Simulation summary

r²SCAN gives Hf<sub>3</sub>Co<sub>4</sub>Cu<sub>2</sub>Al<sub>3</sub> (P3m1) a volume per atom of 14.1 Å^3/atom.